{"compound": "hexagonal Gd3AlVS7", "space_group": "P63", "method": "r2SCAN meta-GGA", "absolute value of eQV_zz/h at the aluminum nucleus [MHz]": 0.673, "max. NQR freq. (Al) [MHz]": 0.202, "zz component of the V electric-field-gradient tensor in its principal axis system [×10²¹ V/m²]": -0.80, "EFG asymmetry parameter η at the V site": 0.09, "absolute value of eQV_zz/h at the vanadium nucleus [MHz]": 1.01, "max. NQR freq. (V) [MHz]": 0.216}
{"compound": "monoclinic VSbSe4", "space_group": "C2/m", "method": "r²SCAN+rVV10 shifted to the HSE06 gap", "RI at 589 nm (along c)": 1.92, "refractive index n_b at 589 nm": 2.83, "index of refraction for 589 nm light polarized perpendicular to the bc-plane": 2.94}
{"compound": "tetragonal Hf2NbCu", "space_group": "P4/mmm", "method": "r2SCAN meta-GGA", "formation energy from the elements [eV per atom]": 0.0}
{"compound": "CaRhZn4", "space_group": "F-43m", "method": "r2SCAN meta-GGA", "N_3d(E_F) of Ca in states/(eV·Ca atom)": 0.97, "N_4d(E_F) of Rh in states/(eV·Rh atom)": 0.73, "N_3d(E_F) of Zn in states/(eV·Zn atom)": 0.011}